Simulation summary

r2SCAN+rVV10 predicts that NbP(001)/monoclinic HfZrO4(001) [ferroelectric hafnia (100)] (remark: this method failed a lab check: work of separation) has a work per unit area to separate the interface into two free surfaces of 1.62 J/m^2.